| Compound | Space group | Theory | Result |
|---|---|---|---|
| Hf2MoIr | P4/mmm | r2SCAN | ρλ along the worst axis 16.2 ×10⁻¹⁶ Ω m² |
| NaYTe4O10 | P42/nbc | r2SCAN | E_f -1.69 eV atom⁻¹ |